1. CIrTi3 in Imma, #74: r2SCAN C_abs/V of a small sphere in water (400–700 nm) 11 μm²/μm³, C_abs/V of a small sphere in water (700–1350 nm) 4.9 μm²/μm³
2. TaV2Mo6 in P-1: r2SCAN electronic DOS at the Fermi energy 0.53 per eV per atom